DFT results

V6AlSn in Pm-3 | SevenNet-l3i5 (machine-learned potential) | E_mix (ref. V3Sn and V3Al, both Pm-3n) -9.664 meV/atom